DFT results

| Formula | Space group | Case | Method | Result |
|---|---|---|---|---|
| hexagonal CoIr | P6̄m2, hexagonal | - | DFT (r2SCAN) | shear modulus μ 147 GPa; Young modulus 376 GPa |
| monoclinic TlPbOI | C2/m, monoclinic | light: 405, lifetime: 1, gap: HSE06, bands: semilocal | AMSET (on r2SCAN's bands) | electron mobility μn in the solar cell 15.6 cm2/V·s; hole mobility in the cell 1.3 cm2/V·s |